Computed values

AgTe5 (space group Cm) / r²SCAN+rVV10 / 4d orbital population per Ag atom (occupied states): 9.9 / band center ε_4d − EF of occupied Ag states: -3.95 eV / 5s orbital population per Te atom (occupied states): 1.9 / band center ε_5s − EF of occupied Te states: -11.12 eV / 5p orbital population per Te atom (occupied states): 4.1 / band center ε_5p − EF of occupied Te states: -2.78 eV
CoMn3Hf4 (space group P2/m) / DFT-r2SCAN / magnetic moment per atom: 0.00 μB/atom
Cs3Cd4F12 (space group Im-3m) / DFT-r2SCAN / minimum Cd–F interatomic distance: 2.21 Å / minimum Cs–F interatomic distance: 3.05 Å
SnRu2Y2 (space group C2/c) / DFT-r2SCAN / CIELAB lightness L*: 79 / a*: 2 / b*: 0.00 / CIELAB chroma C*: 2
NpH2Br6 (space group Pnnm) / DFT-HSE06 / computed minimum direct band gap: 2.77 eV
ScGaAl (space group P63/mmc) / DFT-r2SCAN / C11: 195 GPa / C12: 54.0 GPa / C13: 53.8 GPa / C33: 126 GPa / C44: 85.4 GPa
AlZnPtSr (space group R3m) / DFT-r2SCAN / minimum Pt–Al interatomic distance: 2.53 Å / minimum Zn–Al interatomic distance: 2.62 Å / minimum Sr–Pt interatomic distance: 3.14 Å
GaZn2Ag2 (space group C2/c) / DFT-r2SCAN / principal component of the electric field gradient at the gallium site: 2.43 ×10²¹ V/m² / gallium electric field gradient (EFG) asymmetry parameter: 0.74 / magnitude of CQ(Ga): 10.0 MHz / maximum gallium nuclear quadrupole resonance (NQR) frequency: 5.46 MHz
CuRhZr4 (space group Cmmm) / DFT-r2SCAN / hyperbolic spectral bandwidth Δ(ħω): 0.00 eV / average interband dielectric loss factor ε″ over the 800–2500 nm band: 51
TaF5 (space group C2/m) / r²SCAN+rVV10 / hole effective mass at 5° from [10−1]: 14 m_e / hole effective mass mh* at 20° from the (001) normal: 34 m_e
MgRhZn2 (space group I4/mmm) / DFT-r2SCAN / plasma frequency: 5.78 eV / vF,rms: 7.26 ×10⁵ m/s / ρλ: 11.0 ×10⁻¹⁶ Ω m² / lowest plasma frequency ωp: 5.56 eV / maximum plasma energy ħω_p: 5.89 eV / product of resistivity and electron mean free path along the most favourable axis: 11.0 ×10⁻¹⁶ Ω m²
Ba3Ge2B6O16 (space group P-1) / DFT-HSE06 / computed VBM–CBM gap: 6.30 eV
Y2IrPtSi4 (space group Amm2) / DFT-r2SCAN / average volume per atom: 18.0 Å³/atom
Mn2WB4 (space group Immm) / DFT-r2SCAN / G-modulus: 210 GPa / modulus of elasticity: 502 GPa / negative ratio of transverse to axial strain: 0.19 / ρ_calc: 9.37 g/cm^3 / bulk modulus: 273 GPa / Ranganathan–Ostoja-Starzewski anisotropy index: 0.04
C14H15N3 (space group P-1) / r²SCAN+rVV10 / energy offset between the first and second valence bands: 0.10 eV
Bi2ZnMgNa2 (space group Ibam) / DFT-HSE06 / computed minimum direct band gap: 0.47 eV / bandgap calculated with spin–orbit coupling (SOC): 0.00 eV
NaNb2O8As (space group P2_1/c) / DFT-r2SCAN / average volume per atom: 13.0 Å³/atom
Y4FeAl (space group C2/m) / DFT-r2SCAN / G-modulus: 18.3 GPa / modulus of elasticity: 48.6 GPa / negative ratio of transverse to axial strain: 0.33 / ρ_calc: 4.61 g/cm^3 / bulk modulus: 47.1 GPa / Ranganathan–Ostoja-Starzewski anisotropy index: 1.1
BaSrMgSbAs (space group Cmc21) / r²SCAN+rVV10 shifted to the HSE06 gap / static index of refraction (electronic only): 2.95 / ε∞: 8.69 / RI at 589 nm: 3.60 / birefringence in the long-wavelength limit: 0.047 / birefringence (λ = 589 nm): 0.460 / direct-transition absorption onset at α = 1 × 10⁴ cm⁻¹: 1.39 eV
Ga12RuLa2 (space group P4/nbm) / DFT-r2SCAN / DOS at the Fermi level: 0.27 per eV per atom
GaAuLa (space group C2/m) / DFT-r2SCAN / resistivity–mean free path product along the worst axis: 25.6 ×10⁻¹⁶ Ω m²
MnK3O4 (space group P2_13) / r²SCAN+U / 3p orbital population per K atom (occupied states): 5.9 / K 3p-band center vs. VBM (occupied states): -13.10 eV / 3d orbital population per Mn atom (occupied states): 4.8 / Mn 3d-band center vs. VBM (occupied states): -4.28 eV / 2p orbital population per O atom (occupied states): 5.0 / O 2p-band center vs. VBM (occupied states): -2.75 eV
CuInGa4Te8 (space group P-42m) / r²SCAN+rVV10 / average volume per atom: 30.5 Å³/atom
Zn3PtMg2 (space group R-3m) / DFT-r2SCAN / C11: 169 GPa / C12: 59.1 GPa / C13: 66.1 GPa / C33: 226 GPa / C44: 69.0 GPa / C14: 13.1 GPa